Simulation summary

## C₂₀F₁₈N₄ in P1̄, triclinic
r²SCAN+D3(BJ) results
volume per atom: 11.6 Å^3/atom

## Rh₂Al₃ in Fddd, orthorhombic
PET-OMAD-S (machine-learned potential) results
formation energy from the elements: -0.84 eV/atom

## Ti2Co3Zn in P-3m1
HLE17 results
density of states N(E) averaged over approximately EF ± 0.4 eV: 0.901 states/eV per atom

## LaZrPd2Ge2 in P-3m1
MACE-MPA-0 (machine-learned potential) results
K0: 98 GPa

## HgGa₂S₂Se₂ in P1, triclinic
SevenNet-l3i5 (machine-learned potential) results
lowest zone-center optical phonon frequency (negative if imaginary): 46.07 cm⁻¹

## YIn₂AlN₄ in I4/mmm, tetragonal
MACE-MPA-0 (machine-learned potential) results
remark: without LO-TO splitting
maximum zone-center phonon frequency (no LO-TO splitting): 510 cm⁻¹

## LiCa₅Zn₅Sn in Imm2, orthorhombic
DFT (r2SCAN) results
formation energy from the elements: -0.28 eV/atom

## Ti6PdSn in P-3
optB88-vdW results
remark: doubtful: it includes the strain energy of another functional's geometry
formation energy from the elements: -0.31 eV/atom